First-principles data

With DFT-r2SCAN, we obtain for PbFCl-type SrFBr (ε = -3% along [110], all other strain components zero) a mean electron mass of 0.51 electron masses.

With optB88-vdW, we obtain for AgLi$_4$Br$_5$ in I4/mmm, #139 (at a pressure of 2 GPa) a mean electron mass of 0.38 electron masses.

With GFN1-xTB (tight binding), we obtain for anatase TiO2 in I41/amd (remark: doubtful) a mean electron mass of 1.04 electron masses. Experimentally, TiO2 (I41/amd) has an electron mass of 1 m_e (anatase, single crystal).

Calculations on NbTaLi$_2$O$_6$ in C2, #5 (under biaxial strain of -1% in the (100) plane) with DFT-PBEsol yield a mean electron mass of 1.46 electron masses.

With DFT-PBE, we obtain for Ga$_3$PAs$_2$ in P6$_3$mc, #186 a mean electron mass of 0.04 electron masses.

Calculations on ordered Sn$_{0.5}$Si$_{0.5}$O$_2$ in R$\bar{3}$m, #166 with LAK yield a mean electron mass of 0.55 electron masses.

With DFT-r2SCAN, we obtain for InScN2 in P3m1 a mean electron mass of 0.22 electron masses.

Calculations on MgGeNP in P3m1, #156 (ε = +2% along [11$\bar{2}$0], all other strain components zero) with LAK yield a mean electron mass of 0.33 electron masses.

With PBEsol+D3(BJ), we obtain for Al$_5$InN$_6$ in Cm, #8 (uniaxially strained by -0.5% along [100]) a mean electron mass of 0.31 electron masses.

Calculations on HfZr2TiO8 in Cm with WC yield a mean electron mass of 0.88 electron masses.

With DFT-r2SCAN, we obtain for AlAgO$_2$ in R3m, #160 (at a pressure of 3 GPa) a mean electron mass of 0.36 electron masses.

Calculations on BiNa$_3$SbCl$_9$ in P3m1, #156 with DFT-PBEsol yield a mean electron mass of 0.86 electron masses.